According to B2GP-PLYP-D3(BJ)//ωB97X-D3(BJ), gaseous V(NCO)4⁻ (triplet, anion of: tetrakis(isocyanato)vanadium) (remark: the singlet is spin-contaminated, so the true gap is probably about twice this) has an electronic energy of the singlet relative to the triplet of 0.58 eV.